Simulation summary

crystal & system & theory & remark & Hirshfeld spin moment of Au [μ_B] & total magnetic moment [μ_B] \\
\hline
one Au adatom on free-standing monolayer 1T-PtSe₂ with one Pt vacancy & deposited from above, final relaxed position & r2SCAN+rVV10 & the spin state depends on the k-mesh & 0.19 & 1 \\